DFT results

van der Waals bilayer of monolayer H-MoTe$_{2}$ on polar monolayer CuBiP$_{2}$S$_{6}$, √3×√3 on 1×1 cells, rotated by 30°, the polar layer strained to fit, as the polar layer's dipole switches from away from H-MoTe2 to toward it
functional: HSE06 on r2SCAN+rVV10 geometries
remark: not checked against measurements
change in the valence band offset (H-MoTe2's edge minus the polar layer's): -0.321 eV
change in the conduction band offset (H-MoTe2's edge minus the polar layer's): -0.323 eV
change in the mean electrostatic potential at H-MoTe2's atoms relative to the polar layer's: 0.358 V